Calculations on CuC2N3 (space group Cmcm) with TASK (remark: doubtful) yield a m_h* (harmonic average over directions) of 1.004 m₀.

Calculations on Y₂ScAlN₄ (space group #25) with r2SCAN yield a m_h* (harmonic average over directions) of 0.381 m₀.